Calculated properties

Task: estimate the rev-vdW-DF2 result for a (1 1 0)-oriented CaLa₂Zn surface (space group P4mm, No. 99) (12.9 Å film).
Answer: work function 2.92 eV

Q: What does r2SCAN+rVV10 give for SrGe₂I₃Br₃ (space group Cm, No. 8)?
A: The mean distance from Br to its 3 nearest neighbours is 2.915 Å and the mean distance from I to its 3 nearest neighbours is 3.084 Å.

Task: estimate the PET-OMat-S (machine-learned potential) result for MgVO₃ (space group Cmcm, No. 63).
Answer: shear modulus (Hill average) 33.18 GPa, Young's modulus (Hill average) 90.30 GPa and Poisson's ratio (Hill average) 0.361

Task: estimate the DFT-PBEsol result for a (11-20)-oriented palladium monotelluride surface (space group R3m, No. 160) (22.1 Å film).
Answer: work function 4.80 eV